Calculated properties

Q: What does r2SCAN give for TaNb2Ni9 (space group I4/mmm)?
A: The volumetric mass density is 10.29 g/cm³, the energy relative to the most stable decomposition products is 5 meV/atom, the cohesive energy E_c is 5.52 eV per atom and the Fermi-level density of states is 0.38 per eV per atom.

Q: What does r2SCAN give for the (100) facet of LaSc3TaCN4 (space group C2/m)?
A: The γ_surf is 0.44 J m⁻².

Task: estimate the r2SCAN result for Rh2AuZn2 (space group Pmma).
Answer: cell volume per atom 14.3 Å³/atom

Q: What does the study of doping limits (r2SCAN+rVV10, against HSE06's band edges) give for Li4CdGe2Te3S4 (space group C2)?
A: The VBM-referenced Fermi energy at the hole-doping limit is 0.89 eV, the upper limit of the Fermi level under n-type doping, measured down from the CBM is 1.14 eV and the lower of the n-type and p-type doping limits is 0.89 eV.

Q: What does r2SCAN give for a neutral O-site vacancy in WTeO6 (space group R-3) (oxygen chemical potential at its upper limit)?
A: The E_form is 1.85 eV.

Task: estimate the r2SCAN result for the (110) facet of half-Heusler MgNiSb (spin polarisation off).
Answer: γ_surf 1.10 J m⁻²

Task: estimate the HSE06, with the vacuum from r2SCAN result for the (11-20) facet of Ba2SrTi2O7 (space group R-3m).
Answer: electron affinity χ calculated with HSE06 1.61 eV and HSE06 ionization potential of the most stable surface 6.74 eV

Q: What does HSE06 give for Mg6Ti9N16 (space group Cmcm)?
A: The calculated smallest direct band-gap energy E_g,dir is 1.55 eV.

Q: What does r2SCAN+rVV10 give for the (0001) surface of MgPdO3 (space group R-3)?
A: The ionization energy is 7.88 eV.

Task: estimate the r2SCAN, averaged at 300 K result for Sr16Ti6IrNbO32 (space group P-1).
Answer: direction-averaged hole mass 9.92 m_e

Q: What does r2SCAN give for Mg18Ti6O23 (space group Pmmm)?
A: The volumetric mass density is 4.03 g/cm³, the energy relative to the most stable decomposition products is 56 meV/atom and the cohesive energy E_c is 5.47 eV per atom.

Task: estimate the r2SCAN result for Ti2FeNi13Zn8Ga2Al4 (space group Amm2).
Answer: volumetric mass density 7.75 g/cm³, energy relative to the most stable decomposition products 33 meV/atom, cohesive energy E_c 3.94 eV per atom and Fermi-level density of states 0.52 per eV per atom

Q: What does r2SCAN give for the (101) facet of Pt8Pb (space group I4/mmm)?
A: The γ_surf is 1.40 J m⁻².

Q: What does PBEsol give for the (010) facet of VNiB3 (space group Cmcm) (spin polarisation off)?
A: The work function Φ is 5.21 eV.

Q: What does r2SCAN+U give for Ba2CaCrO6 (space group Cmc21)?
A: The calculated smallest direct band-gap energy E_g,dir is 1.00 eV.

Q: What does r2SCAN give for LuY2PtC (space group C2/m) (remark: the magnetic order is undecided)?
A: The magnetic moment per atom is 0.00 μ_B/atom.